Calculated properties

formula & case & method & remark & result \\
\hline
free-standing (110) slab of tetragonal (P42/nmc) ZrO₂ with 6 cation layers & indexed with a = 3.6 Å, b = 3.6 Å, c = 5.2 Å, 2 × (O → NH) per 26 Å² on each surface & LDA on r2SCAN+rVV10 geometries & not checked against measurements; the bare film is only metastable; it may have no barrier to the lower form; only metastable & ΔE per O → NH substitution vs. the bare slab (NH₃ in, H₂O out, negative if favorable) 0.766 eV \\
vacuum-separated Hf₀.₅Zr₀.₅O₂ (001) slab containing 6 cation planes and constructed from the non-centrosymmetric orthorhombic structure (space group Pca2_1) & alternating hafnium and zirconium planes, polar c axis, oxygen replaced with chlorine in a 1:2 ratio, 1 O replaced for every 26 Å² of each face, faces designated by the polarization as cut & one-shot HSE06 on r2SCAN+rVV10 orbitals and geometries & not checked against measurements; the film left that phase as it relaxed, and what it became depends on the search; rough, as the bare film leaves this phase & total-energy change per oxygen atom of the bare film replaced by 2 Cl, with uptake of HCl and release of H₂O (exothermic if negative) -0.600 eV \\
a free-standing (001) film of 6 cation layers cut from tetragonal (P42/nmc) HfO2 & indexed on a 3.6 × 3.6 × 5.2 Å cell, with 1 × (O replaced by 2 F) on each face per 25 Å² cell & HSE06 on r2SCAN+rVV10 geometries & not checked against measurements; the film left that phase as it relaxed, and what it became depends on the search; the bare film is only metastable & total-energy change per oxygen atom of the bare film replaced by 2 F, with uptake of HF and release of H₂O (exothermic if negative) -2.886 eV \\